Computed values

compound & theory & remark & Gibbs adsorption energy within the harmonic approximation at 200 °C and 10 Pa [eV] & Gibbs adsorption energy within the harmonic approximation at 300 °C and 10 Pa [eV] & Gibbs adsorption energy within the harmonic approximation at 400 °C and 10 Pa [eV] \\
\hline
SiF4 adsorbed on Mo(110) & optB88-vdW//rev-vdW-DF2 & the same calculation in rev-vdW-DF2 missed its lab check on binding energies & 0.77 & 0.98 & 1.18 \\
C$_{6}$H$_{6}$ adsorbate on Ru(10$\bar{1}$1) & optB88-vdW//rev-vdW-DF2 & the same calculation in rev-vdW-DF2 missed its lab check on binding energies & -1.17 & -0.90 & -0.64 \\
CH3N(CH3)CH2CH2NCH2 adsorbed on Si-terminated CoSi2(111) & rev-vdW-DF2 & this method missed its lab check on binding energies & -0.38 & -0.05 & 0.28 \\
cyclic CH$_{2}$CH$_{2}$CH$_{2}$CH$_{2}$CH$_{2}$CH$_{2}$ adsorbed on the Ir(211) surface & optB88-vdW//rev-vdW-DF2 & the same calculation in rev-vdW-DF2 missed its lab check on binding energies & 0.15 & 0.38 & 0.61 \\
CO/TaSi$_{2}$(10$\bar{1}$2) (Si-terminated) & rev-vdW-DF2 & this method missed its lab check on binding energies & -0.28 & -0.05 & 0.18 \\
NO adsorbate on Rh(211) & rev-vdW-DF2 & this method missed its lab check on binding energies & -1.69 & -1.44 & -1.21 \\
SiCl$_{3}$F on the Si-terminated C49-TiSi$_{2}$(021) surface (a < c < b) & optB88-vdW//rev-vdW-DF2 & the same calculation in rev-vdW-DF2 missed its lab check on binding energies & 0.76 & 1.00 & 1.23 \\
MoCl$_{4}$* on Si-terminated t-MoSi$_{2}$(112) & rev-vdW-DF2 & this method missed its lab check on binding energies & -1.31 & -1.03 & -0.76 \\
Al(N(CH3)2)2Cp adsorbed on Al-terminated RuAl(100) & r2SCAN+rVV10//rev-vdW-DF2 & the same calculation in rev-vdW-DF2 missed its lab check on binding energies & -1.43 & -1.07 & -0.71 \\
CH$_{3}$CH$_{2}$CH$_{2}$CH$_{3}$ adsorbed on Ru/Si-terminated CsCl-type RuSi(110) & r2SCAN+rVV10//rev-vdW-DF2 & the same calculation in rev-vdW-DF2 missed its lab check on binding energies & 0.58 & 0.82 & 1.05 \\
N$_{2}$ adsorbate on Cu(111) & rev-vdW-DF2 & this method missed its lab check on binding energies & 0.78 & 0.95 & 1.11 \\
AlCpCl2 adsorbed on Al/Rh-terminated RhAl(110) & rev-vdW-DF2 & this method missed its lab check on binding energies & -1.25 & -0.95 & -0.66 \\
WOI* on Si-terminated t-WSi$_{2}$(112) & rev-vdW-DF2 & this method missed its lab check on binding energies & -4.76 & -4.45 & -4.15 \\